DFT results

Formula	Symmetry	Theory	Volume [Å³ per atom]
Mn3FeGe2	Ibam	r²SCAN+rVV10	14.3
NaGaSiO4	Pna21	r2SCAN	13.3